Formula, System, Theory, Shortest magnesium-copper distance [Å], Bader charge qB of the Mg impurity [e], Normal expansion relative to the clean grain boundary [Å]
Mg at the Σ11 (113)[1-10] STGB in fcc Cu, "dopant on Cu site, 1.18 dopant atoms/nm²", r2SCAN, 2.59, 1.59, 0.05